Simulation summary

rhombohedral GaVO4 (gallium vanadate) (space group R3c)
functional: r²SCAN
magnetic moment: 0.00 μB/atom

BaTa8O12 (space group R-3)
functional: r²SCAN
magnetic moment: 0.00 μB/atom

VRu3C (space group Pm-3m)
functional: r²SCAN
magnetic moment: 0.16 μB/atom

cubic LiMgCuSn (space group F-43m)
functional: HSE
magnetic moment: 0.00 μB/atom

triclinic BeB2CN4 (space group P1)
functional: rev-vdW-DF2
magnetic moment: 0.00 μB/atom

orthorhombic Mg2FeAl3O8 (space group Imm2)
functional: r2SCAN+U
magnetic moment: 0.00 μB/atom

orthorhombic CsYAgTe3 (space group Cmcm)
functional: optB86b-vdW
magnetic moment: 0.00 μB/atom

Mg2PbN (space group Cmcm)
functional: r²SCAN
magnetic moment: 0.00 μB/atom